Simulation summary

When cubic Cs₂NaAlF₆ is calculated with GLLB-SC, the computed band gap is 12.50 eV.
When MoO₂I₂ (#9) (lattice fixed to that of MoO₂Br₂) is calculated with HSE06, the computed band gap is 0.85 eV.